Calculated properties

| Formula | Symmetry | System | Functional | Remark | γ$_{surf}$ [J m⁻²] |
|---|---|---|---|---|---|
| InGaTe2 | R3m | (01-15) surface | r2SCAN meta-GGA | may be polar | 0.39 |
| (221)-oriented Li$_2$ZnGa surface | F-43m | - | r2SCAN meta-GGA | - | 0.89 |
| (111)-oriented LaOsGe$_3$ surface | I4mm | - | r²SCAN+rVV10 | - | 1.58 |
| (411)-oriented HgAs$_2$ surface | I4$_1$22 | - | r2SCAN meta-GGA | - | 0.31 |
| (011)-oriented GeSiB$_5$ surface | C2/m | - | r²SCAN+rVV10 | - | 2.67 |
| (311)-oriented AuBe$_2$ surface | Fd-3m | - | r2SCAN meta-GGA | - | 1.70 |
| Sr3LaAgMn2O9 | P321 | (01-11) surface | r2SCAN meta-GGA | may be polar | 1.18 |
| (101)-oriented FeCo$_2$Si$_6$ surface | I4/mmm | - | r2SCAN meta-GGA | - | 1.75 |